Computed values

amorphous form of InGaZnO4, hydroxyl's O at interstitial H (charge +1) / LAK with a full core hole on r²SCAN geometries (remark: such values missed their lab check; a learned potential made the glass; some sites aren't minima in HSE06; some sites include a lasting rearrangement of the glass) / O K-edge XAS centroid (528–548 eV, 1 eV broadening, calibrated to the measured ZnO peak), averaged over the 7 sites bonded to 1 Ga and 2 Zn: 539.56 eV / O K-edge XAS centroid (528–548 eV, 1 eV broadening, calibrated to the measured ZnO peak), averaged over the 6 sites bonded to 2 In and 1 Ga: 539.34 eV / O K-edge XAS centroid (528–548 eV, 1 eV broadening, calibrated to the measured ZnO peak), averaged over the 4 sites bonded to 2 In and 1 Zn: 539.50 eV / 3-site mean of the normalised first moment M_1/M_0 of the O K-edge XAS for absorbers bonded to 3 In (528–548 eV integration window, 1 eV broadening, calibrated against the measured ZnO peak): 539.01 eV / O K-edge XAS centroid (528–548 eV, 1 eV broadening, calibrated to the measured ZnO peak), averaged over the 8 sites bonded to 1 In and 1 Ga: 539.51 eV / O K-edge XAS centroid (528–548 eV, 1 eV broadening, calibrated to the measured ZnO peak, averaged over the 8 O sites bonded to 1 In, 1 Ga and 1 Zn): 539.34 eV